Computed values

Within PET-OMAD-S (machine-learned potential), Pt2TiSi [Pmc21] is found to have an incompressibility of 185 GPa.